compound & space group & case & theory & remark & result \\
\hline
tetragonal Sc$_{2}$Rh$_{4}$ZnGa & P4/mmm, No. 123 & neutral zinc-on-rhodium antisite, 32-atom simulation cell, with respect to the elemental phases & r2SCAN+SOC & doubtful: it includes the strain energy of another functional's geometry & energy of formation 1.34 eV \\
monoclinic Sn$_{2}$GeSi$_{3}$N$_{8}$ & C2/m, No. 12 & substitutional indium on the silicon site (6-fold site), substituted fraction x = 1/6 & hybrid DFT (HSE06) & doubtful: it includes the strain energy of another functional's geometry & substitution energy E$_{sub}$ 4.46 eV \\